Relaxed structures from a DFT study of Hf on Ga's site in GaP (F-43m)

They can include metastable forms, forms that only their symmetry keeps from distorting, and reference structures, such as a clean host or a free molecule. Many lattices were held, and may come from another functional. Learned potentials proposed many of the starting structures, and made any amorphous part.

A supercell with the defect (107 Ga, 1 Hf and 108 P atoms, charge -1, net moment 2 μB), relaxed in HSE06:
216
Lattice="0 0 16.3558 0 16.3559 0 -16.3559 0 0" pbc="T T T"
Ga -10.891 0.001 0.013
Ga -5.466 -0.001 0.014
Ga -13.628 2.73 0.002
Ga -8.177 2.727 0
Ga -10.904 5.453 0
Ga -5.45 5.45 -0.001
Ga 0.001 5.466 0.014
Ga -13.629 8.179 0
Ga -8.178 8.178 0
Ga -2.727 8.177 0
Ga -5.453 10.904 0
Ga -0.001 10.891 0.013
Ga -8.179 13.629 0
Ga -2.73 13.628 0.002
P -14.993 1.363 1.362
P -9.534 1.366 1.369
P -4.091 1.364 1.364
P -12.264 4.092 1.365
P -6.815 4.09 1.363
P -1.364 4.091 1.364
P -14.99 6.822 1.37
P -9.54 6.816 1.363
P -4.091 6.815 1.363
P -12.266 9.541 1.362
P -6.816 9.54 1.363
P -1.366 9.534 1.37
P -14.992 12.265 1.364
P -9.541 12.266 1.362
P -4.092 12.264 1.366
P -12.265 14.992 1.364
P -6.822 14.99 1.37
P -1.363 14.993 1.362
Ga -13.629 0 2.726
Ga -8.179 -0.001 2.725
Ga -2.727 0 2.726
Ga -10.903 2.727 2.726
Ga -5.452 2.727 2.725
Ga 0 2.727 2.726
Ga -13.629 5.452 2.727
Ga -8.177 5.452 2.726
Ga -2.727 5.452 2.725
Ga -10.904 8.178 2.726
Ga -5.452 8.177 2.726
Ga 0.001 8.179 2.725
Ga -13.629 10.904 2.725
Ga -8.178 10.904 2.726
Ga -2.727 10.903 2.727
Ga -10.904 13.629 2.725
Ga -5.452 13.629 2.727
Ga 0 13.629 2.726
P -12.264 1.365 4.087
P -6.823 1.366 4.081
P -1.362 1.362 4.09
P -14.991 4.09 4.088
P -9.541 4.091 4.089
P -4.091 4.091 4.086
P -12.265 6.815 4.089
P -6.815 6.815 4.089
P -1.366 6.823 4.081
P -14.99 9.534 4.082
P -9.54 9.54 4.088
P -4.091 9.541 4.089
P -12.264 12.264 4.085
P -6.815 12.265 4.089
P -1.365 12.264 4.088
P -14.993 14.993 4.089
P -9.534 14.99 4.082
P -4.09 14.991 4.088
Ga -10.89 -0.001 5.438
Ga -5.467 0 5.437
Ga -2.727 2.727 5.449
Ga 0 5.467 5.436
Ga 0.001 10.89 5.438
Ga -13.627 13.627 5.448
Ga 0.001 -0.001 5.459
Ga -13.632 2.722 5.455
Ga -8.179 2.727 5.452
Ga -10.905 5.451 5.454
Ga -5.451 5.452 5.452
Ga -13.629 8.177 5.452
Ga -8.178 8.178 5.452
Ga -2.726 8.179 5.452
Ga -10.904 10.904 5.451
Ga -5.451 10.905 5.454
Ga -8.177 13.629 5.452
Ga -2.722 13.632 5.456
P -14.99 1.362 6.816
P -9.54 1.364 6.814
P -4.116 1.365 6.788
P -12.267 4.089 6.815
P -6.817 4.091 6.813
P -1.365 4.116 6.788
P -14.992 6.816 6.814
P -9.541 6.815 6.814
P -4.091 6.817 6.813
P -12.264 9.539 6.812
P -6.815 9.541 6.814
P -1.364 9.54 6.814
P -14.991 12.242 6.788
P -9.538 12.264 6.812
P -4.089 12.267 6.816
P -12.242 14.991 6.787
P -6.816 14.992 6.814
P -1.362 14.99 6.816
Ga -2.756 0.006 8.148
Ga -0.006 2.756 8.148
Ga -8.178 0 8.177
Ga -10.908 2.722 8.182
Ga -5.454 2.727 8.177
Ga -13.632 5.448 8.182
Ga -8.179 5.452 8.178
Ga -2.727 5.455 8.177
Ga -10.904 8.177 8.177
Ga -5.452 8.179 8.177
Ga 0 8.178 8.177
Ga -13.628 10.902 8.174
Ga -8.177 10.904 8.177
Ga -2.722 10.908 8.183
Ga -16.339 13.603 8.158
Ga -10.902 13.628 8.174
Ga -5.449 13.632 8.183
Ga -13.603 16.339 8.158
P -12.267 1.364 9.539
P -6.815 1.362 9.542
P -1.45 1.451 9.454
P -14.989 4.088 9.542
P -9.539 4.091 9.539
P -4.116 4.116 9.538
P -12.264 6.817 9.539
P -6.823 6.824 9.537
P -1.362 6.815 9.541
P -14.993 9.541 9.54
P -9.534 9.534 9.537
P -4.091 9.54 9.539
P -12.243 12.243 9.536
P -6.817 12.264 9.539
P -1.364 12.267 9.54
P -14.928 14.928 9.479
P -9.541 14.993 9.54
P -4.088 14.99 9.542
Ga -10.91 0.001 10.903
Ga -5.445 -0.001 10.905
Hf -0.015 0.015 10.888
Ga -13.603 2.746 10.921
Ga -8.178 2.727 10.904
Ga -2.756 2.756 10.898
Ga 0.001 5.445 10.905
Ga -10.89 5.466 10.905
Ga -5.467 5.467 10.904
Ga -13.629 8.178 10.903
Ga -8.178 8.178 10.905
Ga -2.727 8.178 10.904
Ga -10.891 10.891 10.903
Ga -5.466 10.89 10.905
Ga -0.001 10.91 10.903
Ga -13.606 13.606 10.89
Ga -8.178 13.629 10.904
Ga -2.746 13.603 10.922
P -14.928 1.425 12.332
P -9.542 1.363 12.267
P -4.088 1.362 12.271
P -12.242 4.116 12.269
P -6.816 4.09 12.269
P -1.362 4.088 12.271
P -14.993 6.815 12.267
P -9.533 6.822 12.27
P -4.09 6.816 12.269
P -12.265 9.54 12.268
P -6.822 9.533 12.27
P -1.363 9.541 12.267
P -4.117 12.242 12.269
P -14.993 12.268 12.267
P -9.54 12.265 12.268
P -1.425 14.928 12.332
P -12.268 14.993 12.267
P -6.815 14.993 12.267
Ga -8.178 0.001 13.63
Ga -10.902 2.73 13.631
Ga -5.449 2.721 13.628
Ga -2.721 5.449 13.628
Ga -13.627 5.456 13.632
Ga -8.177 5.452 13.631
Ga -10.904 8.179 13.631
Ga -5.452 8.177 13.631
Ga -0.001 8.178 13.63
Ga -13.634 10.907 13.625
Ga -8.179 10.903 13.631
Ga -2.73 10.902 13.631
Ga -10.907 13.634 13.625
Ga -5.456 13.627 13.633
Ga -13.606 0.014 13.654
Ga -16.338 2.746 13.656
Ga -0.014 13.606 13.654
Ga -2.746 16.338 13.657
P -12.243 1.367 15.017
P -6.817 1.364 14.995
P -1.364 1.364 14.993
P -14.99 4.117 15.018
P -9.538 4.092 14.995
P -4.088 4.088 14.993
P -12.264 6.818 14.996
P -6.815 6.815 14.994
P -1.364 6.817 14.995
P -14.993 9.54 14.994
P -9.541 9.541 14.994
P -4.092 9.538 14.996
P -1.368 12.242 15.017
P -12.268 12.268 14.992
P -6.819 12.264 14.996
P -14.993 14.993 14.993
P -9.54 14.992 14.994
P -4.117 14.99 15.018
Ga -0.001 0.001 16.35
Ga -2.722 2.722 16.352
Ga -10.906 10.906 16.354
Ga -13.634 13.634 16.353
